DFT results

Compound  Space group  System  Functional  Remark  Result
Ga<sub>2</sub>Sr<sub>3</sub>O<sub>6</sub>  R-3  (0001) face  r²SCAN  -  surface energy 0.95 J/m²
Co3GaPb2  P6/mmm  (0001) surface  r²SCAN  -  work function 4.28 eV
Al<sub>4</sub>W<sub>11</sub>  P-1  (12-1) face  r²SCAN  -  work function 4.96 eV
InSc<sub>3</sub>S  Pnma  (101) face  r²SCAN  -  adsorption energy of whole H2 in r2SCAN -0.22 eV
TlLi<sub>2</sub>Br<sub>5</sub>  Cm  (11-1) face  r²SCAN+rVV10  -  surface energy 0.10 J/m²
Si<sub>2</sub>BAs  I-42d  antimony at an interstitial site  r²SCAN, against HSE06's band edges  -  defect's donor level, below the conduction-band bottom 0.26 eV; defect's deepest level, from the nearer band edge 0.26 eV
BaV<sub>2</sub>O<sub>10</sub>P<sub>2</sub>  Cc  -  r²SCAN+U  the magnetic order is undecided  net magnetic moment 0.00 μB per atom
Rh<sub>4</sub>Sc<sub>3</sub>Si<sub>4</sub>  Immm  -  r²SCAN  -  density 6.40 g/cm³; energy above competing phases 49 meV/atom; cohesive energy 5.86 eV/atom; states at Fermi level 0.44 per eV per atom
NbSi  Cmcm  (111) face  BEEF-vdW, on RPBE's structures  -  adsorption energy of H by BEEF-vdW 0.11 eV; adsorption energy of N by BEEF-vdW -0.57 eV; adsorption energy of H less that of N by BEEF-vdW 0.68 eV
SmPtSi  I41md  (112) surface  r²SCAN  -  surface energy 1.27 J/m²
GaTiSi  Cmcm  (010) face  the study of adsorption in HSE06+D4 (starting from r²SCAN's structures)  -  adsorption energy of Cl by HSE06+D4 -2.02 eV; adsorption energy of OH by HSE06+D4 -1.41 eV; adsorption energy of Cl less that of OH by HSE06+D4 -0.606 eV
SrGaTaO5  C2/c  (110) surface  r²SCAN  -  surface energy 1.17 J/m²
fluorite-type uranium dinitride  -  -  HSE  -  computed band gap 1.46 eV
Zr4Co3Ni  Im-3m  -  r²SCAN  -  bulk modulus 137 GPa
Bi<sub>2</sub>Ag<sub>2</sub>Ca  P4/nmm  -  r²SCAN  -  volume 27.5 Å³ per atom
Y7Cu3Te12  P1  -  an optimally tuned hybrid (PBE-based)  -  tuned share of exact exchange at short range 38.4 %; spread of the Wannier function that it's tuned on 3.24 Å²